First-principles data

compound	space group	method	remark	energy relative to the Pm order [meV/atom]
Mo2SSe3	P-1	PET-OMat-S (machine-learned potential)	doubtful: it includes the strain energy of another functional's geometry	-1.290